amorphous In-Ga-Zn oxide (In:Ga:Zn = 1:1:2), O atom (bonded to 2 Ga and 1 Zn; 3.85 Å from the defect) at an O vacancy holding one H (charge -1; as H on metal; the missing O was bonded to 2 In and 2 Zn; nearest metals In at 1.7 Å, Zn at 1.9 Å, Zn at 2.0 Å, Zn at 2.6 Å and Zn at 3.3 Å) | r2SCAN (remark: not checked against measurements; a learned potential made the glass; it may ionize in a larger cell; metals trap two of the electrons, and in HSE06 such forms are almost never as stable as charge +1; includes a lasting rearrangement of the glass; without the cell's charged background, about 0.2 eV higher per unit of positive charge; with the core hole its sign may differ) | initial-state contribution to the O 1s binding energy shift from the average over O atoms in the defect-free film -0.28 eV | O 1s BE shift (initial state only, same atom, defective minus pristine) -0.04 eV
a-InGaO (In:Ga = 1:1), O atom (bonded to 2 In and 1 Ga; 2.91 Å from the defect) at an O vacancy holding one H (charge +1; as H on metal; the missing O was bonded to 3 In and 1 Ga; nearest metals Ga at 1.9 Å, In at 2.2 Å, In at 2.5 Å, In at 2.8 Å and In at 3.2 Å) | r2SCAN (remark: not checked against measurements; a learned potential made the glass; without the cell's charged background, about 0.2 eV higher per unit of positive charge; with the core hole its sign may differ) | initial-state contribution to the O 1s binding energy shift from the average over O atoms in the defect-free film -0.03 eV | O 1s BE shift (initial state only, same atom, defective minus pristine) 0.14 eV
amorphous InGaZnO4 (cooled at 3 K/ps), O atom (bonded to 2 In and 1 Ga; to 2 In, 1 Ga and 1 Zn without the defect; 2.42 Å from the defect) at an O vacancy holding one H (charge -1; as H on metal; the missing O was bonded to 3 In; nearest metals In at 1.6 Å, In at 2.1 Å, In at 2.2 Å, Ga at 2.9 Å and Ga at 3.5 Å) | r2SCAN (remark: not checked against measurements; a learned potential made the glass; metals trap two of the electrons, and in HSE06 such forms are almost never as stable as charge +1; without the cell's charged background, about 0.2 eV higher per unit of positive charge; with the core hole its sign may differ) | initial-state contribution to the O 1s binding energy shift from the average over O atoms in the defect-free film -0.27 eV | O 1s BE shift (initial state only, same atom, defective minus pristine) -0.17 eV
amorphous 4:1:1 indium-gallium-zinc oxide, O atom (bonded to 2 In and 1 Ga; 3.55 Å from the defect) at an O vacancy (charge +2; the missing O was bonded to 2 In and 1 Ga; nearest metals In at 2.1 Å, In at 2.2 Å, Ga at 2.2 Å, In at 3.2 Å and In at 3.9 Å) | r2SCAN (remark: not checked against measurements; a learned potential made the glass; without the cell's charged background, about 0.2 eV higher per unit of positive charge; with the core hole its sign may differ) | initial-state contribution to the O 1s binding energy shift from the average over O atoms in the defect-free film -0.14 eV | O 1s BE shift (initial state only, same atom, defective minus pristine) -0.19 eV
Ga2O3 (amorphous), O atom (bonded to 3 Ga; 3.14 Å from the defect) at an O vacancy holding two H (charge 0; as two H on metals; the missing O was bonded to 3 Ga; nearest metals Ga at 1.8 Å, Ga at 1.8 Å, Ga at 2.5 Å, Ga at 3.1 Å and Ga at 3.5 Å) | r2SCAN (remark: not checked against measurements; a learned potential made the glass; with the core hole its sign may differ) | initial-state contribution to the O 1s binding energy shift from the average over O atoms in the defect-free film 0.24 eV | O 1s BE shift (initial state only, same atom, defective minus pristine) -0.01 eV
amorphous 1:1:4 indium-gallium-zinc oxide, O atom (bonded to 1 In and 3 Zn; 3.31 Å from the defect) at an O vacancy holding one H (charge +1; as H on metal; the missing O was bonded to 4 Zn; nearest metals Zn at 2.0 Å, Zn at 2.0 Å, Zn at 2.0 Å, Zn at 3.0 Å and Zn at 3.4 Å) | r2SCAN (remark: not checked against measurements; a learned potential made the glass; without the cell's charged background, about 0.2 eV higher per unit of positive charge; with the core hole its sign may differ) | initial-state contribution to the O 1s binding energy shift from the average over O atoms in the defect-free film -0.13 eV | O 1s BE shift (initial state only, same atom, defective minus pristine) -0.01 eV
amorphous 5:1:3 indium-gallium-zinc oxide, O atom (bonded to 2 In, 1 Ga and 1 Zn; 2.80 Å from the defect) at an O vacancy (charge 0; the missing O was bonded to 2 In and 1 Zn; nearest metals In at 1.4 Å, In at 2.1 Å, Zn at 2.2 Å, In at 3.2 Å and Zn at 3.3 Å) | r2SCAN (remark: not checked against measurements; a learned potential made the glass; with the core hole its sign may differ) | initial-state contribution to the O 1s binding energy shift from the average over O atoms in the defect-free film 0.07 eV | O 1s BE shift (initial state only, same atom, defective minus pristine) 0.05 eV
amorphous 4:2:3 indium-gallium-zinc oxide, O atom (bonded to 3 In and 1 Ga; 3.70 Å from the defect) at an O vacancy (charge 0; the missing O was bonded to 2 In and 2 Zn; nearest metals In at 2.1 Å, Zn at 2.1 Å, Zn at 2.6 Å, In at 3.2 Å and In at 3.5 Å) | r2SCAN (remark: not checked against measurements; a learned potential made the glass; it may ionize in a larger cell; includes a lasting rearrangement of the glass; with the core hole its sign may differ) | initial-state contribution to the O 1s binding energy shift from the average over O atoms in the defect-free film 0.27 eV | O 1s BE shift (initial state only, same atom, defective minus pristine) 0.08 eV
In2O3 (amorphous), O atom (bonded to 4 In; 3.49 Å from the defect) at interstitial H (charge -1; as a hydroxyl; nearest metals In at 2.3 Å, In at 2.6 Å, In at 2.7 Å, In at 2.8 Å and In at 3.0 Å) | r2SCAN (remark: not checked against measurements; a learned potential made the glass; it may ionize in a larger cell; metals trap two of the electrons, and in HSE06 such forms are almost never as stable as charge +1; includes a lasting rearrangement of the glass; without the cell's charged background, about 0.2 eV higher per unit of positive charge; with the core hole its sign may differ) | initial-state contribution to the O 1s binding energy shift from the average over O atoms in the defect-free film -0.21 eV | O 1s BE shift (initial state only, same atom, defective minus pristine) -0.17 eV
amorphous 1:3:6 indium-gallium-zinc oxide, O atom (bonded to 1 Ga and 3 Zn; 3.30 Å from the defect) at an O vacancy holding two H (charge 0; as two H on metals; the missing O was bonded to 1 Ga and 3 Zn; nearest metals Ga at 1.9 Å, Zn at 2.0 Å, Zn at 2.0 Å, Zn at 2.3 Å and Ga at 3.4 Å) | r2SCAN (remark: not checked against measurements; a learned potential made the glass; with the core hole its sign may differ) | initial-state contribution to the O 1s binding energy shift from the average over O atoms in the defect-free film 0.25 eV | O 1s BE shift (initial state only, same atom, defective minus pristine) -0.05 eV
amorphous 1:2:1 indium-gallium-zinc oxide, O atom (bonded to 2 Ga and 1 Zn; 3.49 Å from the defect) at an O vacancy holding one H (charge -1; as H on metal; the missing O was bonded to 1 Ga and 3 Zn; nearest metals Zn at 1.7 Å, Zn at 1.8 Å, Zn at 2.3 Å, Ga at 2.8 Å and In at 3.5 Å) | r2SCAN (remark: not checked against measurements; a learned potential made the glass; metals trap two of the electrons, and in HSE06 such forms are almost never as stable as charge +1; without the cell's charged background, about 0.2 eV higher per unit of positive charge; with the core hole its sign may differ) | initial-state contribution to the O 1s binding energy shift from the average over O atoms in the defect-free film 0.27 eV | O 1s BE shift (initial state only, same atom, defective minus pristine) -0.10 eV
a-InGaO (In:Ga = 3:1), O atom (bonded to 2 In and 1 Ga; 2.46 Å from the defect) at interstitial H (charge -1; as H on metal; nearest metals In at 1.8 Å, In at 2.0 Å, Ga at 2.4 Å, In at 2.9 Å and In at 3.5 Å) | r2SCAN (remark: not checked against measurements; a learned potential made the glass; usually not the lowest form at this charge; includes a lasting rearrangement of the glass; without the cell's charged background, about 0.2 eV higher per unit of positive charge; with the core hole its sign may differ) | initial-state contribution to the O 1s binding energy shift from the average over O atoms in the defect-free film -0.02 eV | O 1s BE shift (initial state only, same atom, defective minus pristine) -0.02 eV
a-GaZnO (Ga:Zn = 5:1), O atom (bonded to 3 Ga; 3.62 Å from the defect) at an O vacancy holding one H (charge +1; as H on metal; the missing O was bonded to 3 Ga; nearest metals Ga at 1.8 Å, Ga at 2.0 Å, Ga at 2.0 Å, Zn at 3.2 Å and Ga at 3.4 Å) | r2SCAN (remark: not checked against measurements; a learned potential made the glass; includes a lasting rearrangement of the glass; without the cell's charged background, about 0.2 eV higher per unit of positive charge; with the core hole its sign may differ) | initial-state contribution to the O 1s binding energy shift from the average over O atoms in the defect-free film -0.68 eV | O 1s BE shift (initial state only, same atom, defective minus pristine) -0.46 eV
amorphous In-Zn oxide (In:Zn = 5:1), O atom (bonded to 3 In; to 4 In without the defect; 1.68 Å from the defect) at interstitial H (charge +1; as a hydroxyl; nearest metals In at 2.5 Å, In at 2.6 Å, In at 2.7 Å, In at 2.9 Å and In at 3.0 Å) | r2SCAN (remark: not checked against measurements; a learned potential made the glass; without the cell's charged background, about 0.2 eV higher per unit of positive charge; with the core hole its sign may differ) | initial-state contribution to the O 1s binding energy shift from the average over O atoms in the defect-free film 0.44 eV | O 1s BE shift (initial state only, same atom, defective minus pristine) -0.06 eV
amorphous 2:1:2 indium-gallium-zinc oxide, O atom (of a hydroxyl; neighbours Zn at 2.09 Å (which has 4 O), In at 2.19 Å (6 O), In at 2.20 Å (6 O); H at 0.998 Å; 1.0 Å from the defect) at interstitial H (charge +1; as a hydroxyl; nearest metals In at 2.6 Å, Zn at 2.7 Å, In at 2.7 Å, In at 2.7 Å and In at 2.8 Å) | r2SCAN (remark: not checked against measurements; a learned potential made the glass; without the cell's charged background, about 0.2 eV higher per unit of positive charge; with the core hole its sign may differ) | initial-state contribution to the O 1s binding energy shift from the average over O atoms in the defect-free film 0.57 eV | O 1s BE shift (initial state only, same atom, defective minus pristine) 1.39 eV
a-InGaO (In:Ga = 1:5), O atom (bonded to 1 In and 2 Ga; 2.72 Å from the defect) at an O vacancy (charge 0; the missing O was bonded to 3 Ga; nearest metals Ga at 1.4 Å, Ga at 1.5 Å, Ga at 2.3 Å, Ga at 2.7 Å and Ga at 3.4 Å) | r2SCAN (remark: not checked against measurements; a learned potential made the glass; includes a lasting rearrangement of the glass; with the core hole its sign may differ) | initial-state contribution to the O 1s binding energy shift from the average over O atoms in the defect-free film 0.06 eV | O 1s BE shift (initial state only, same atom, defective minus pristine) 0.13 eV
a-GaZnO (Ga:Zn = 1:1), O atom (bonded to 1 Ga and 3 Zn; 3.41 Å from the defect) at an O vacancy (charge +2; the missing O was bonded to 2 Ga and 1 Zn; nearest metals Ga at 1.9 Å, Ga at 2.0 Å, Zn at 2.2 Å, Zn at 3.1 Å and Ga at 3.2 Å) | r2SCAN (remark: not checked against measurements; a learned potential made the glass; without the cell's charged background, about 0.2 eV higher per unit of positive charge; with the core hole its sign may differ) | initial-state contribution to the O 1s binding energy shift from the average over O atoms in the defect-free film 0.59 eV | O 1s BE shift (initial state only, same atom, defective minus pristine) 0.23 eV
a-InZnO (In:Zn = 2:1), O atom (bonded to 2 In and 2 Zn; 3.09 Å from the defect) at interstitial H (charge +1; as a hydroxyl; nearest metals In at 2.6 Å, In at 2.6 Å, Zn at 2.7 Å, Zn at 2.8 Å and Zn at 3.0 Å) | r2SCAN (remark: not checked against measurements; a learned potential made the glass; includes a lasting rearrangement of the glass; without the cell's charged background, about 0.2 eV higher per unit of positive charge; with the core hole its sign may differ) | initial-state contribution to the O 1s binding energy shift from the average over O atoms in the defect-free film -0.14 eV | O 1s BE shift (initial state only, same atom, defective minus pristine) -0.11 eV
a-GaZnO (Ga:Zn = 2:1), O atom (bonded to 3 Ga; 3.60 Å from the defect) at interstitial H (charge +1; as a hydroxyl; nearest metals Ga at 2.2 Å, Ga at 2.3 Å, Ga at 2.6 Å, Ga at 2.8 Å and Ga at 3.4 Å) | r2SCAN (remark: not checked against measurements; a learned potential made the glass; without the cell's charged background, about 0.2 eV higher per unit of positive charge; with the core hole its sign may differ) | initial-state contribution to the O 1s binding energy shift from the average over O atoms in the defect-free film 0.08 eV | O 1s BE shift (initial state only, same atom, defective minus pristine) 0.06 eV
amorphous 1:3:2 indium-gallium-zinc oxide, O atom (bonded to 1 In, 1 Ga and 1 Zn; 3.94 Å from the defect) at interstitial H (charge -1; as a hydroxyl; nearest metals Zn at 2.2 Å, Ga at 2.5 Å, Ga at 2.7 Å, In at 2.8 Å and Ga at 3.0 Å) | r2SCAN (remark: not checked against measurements; a learned potential made the glass; it may ionize in a larger cell; metals trap two of the electrons, and in HSE06 such forms are almost never as stable as charge +1; includes a lasting rearrangement of the glass; without the cell's charged background, about 0.2 eV higher per unit of positive charge; with the core hole its sign may differ) | initial-state contribution to the O 1s binding energy shift from the average over O atoms in the defect-free film -0.65 eV | O 1s BE shift (initial state only, same atom, defective minus pristine) 0.19 eV
a-InZnO (In:Zn = 1:1), O atom (bonded to 2 In and 1 Zn; 2.67 Å from the defect) at an O vacancy (charge +2; the missing O was bonded to 2 In and 1 Zn; nearest metals In at 2.0 Å, In at 2.1 Å, Zn at 2.8 Å, Zn at 3.3 Å and Zn at 3.5 Å) | r2SCAN (remark: not checked against measurements; a learned potential made the glass; without the cell's charged background, about 0.2 eV higher per unit of positive charge; with the core hole its sign may differ) | initial-state contribution to the O 1s binding energy shift from the average over O atoms in the defect-free film -0.17 eV | O 1s BE shift (initial state only, same atom, defective minus pristine) 0.23 eV
amorphous 1:4:1 indium-gallium-zinc oxide, O atom (bonded to 3 Ga; 2.76 Å from the defect) at an O vacancy holding one H (charge +1; as H on metal; the missing O was bonded to 1 In and 2 Ga; nearest metals Ga at 1.7 Å, Ga at 1.9 Å, In at 2.2 Å, Ga at 3.4 Å and In at 3.4 Å) | r2SCAN (remark: not checked against measurements; a learned potential made the glass; without the cell's charged background, about 0.2 eV higher per unit of positive charge; with the core hole its sign may differ) | initial-state contribution to the O 1s binding energy shift from the average over O atoms in the defect-free film 0.52 eV | O 1s BE shift (initial state only, same atom, defective minus pristine) 0.11 eV
amorphous 3:1:1 indium-gallium-zinc oxide, O atom (bonded to 3 In and 1 Zn; 3.53 Å from the defect) at an O vacancy (charge 0; the missing O was bonded to 3 In and 1 Ga; nearest metals In at 2.1 Å, In at 2.1 Å, Ga at 2.2 Å, In at 2.4 Å and In at 2.6 Å) | r2SCAN (remark: not checked against measurements; a learned potential made the glass; it may ionize in a larger cell; with the core hole its sign may differ) | initial-state contribution to the O 1s binding energy shift from the average over O atoms in the defect-free film -0.06 eV | O 1s BE shift (initial state only, same atom, defective minus pristine) -0.05 eV
amorphous In-Ga-Zn oxide (In:Ga:Zn = 2:1:1), O atom (bonded to 1 In, 1 Ga and 1 Zn; 3.59 Å from the defect) at an O vacancy holding two H (charge +2; as one H on metal and a hydroxyl; the missing O was bonded to 4 In; nearest metals In at 2.0 Å, In at 2.3 Å, In at 2.4 Å, In at 2.7 Å and In at 3.6 Å) | r2SCAN (remark: not checked against measurements; a learned potential made the glass; without the cell's charged background, about 0.2 eV higher per unit of positive charge; with the core hole its sign may differ) | initial-state contribution to the O 1s binding energy shift from the average over O atoms in the defect-free film -0.32 eV | O 1s BE shift (initial state only, same atom, defective minus pristine) 0.25 eV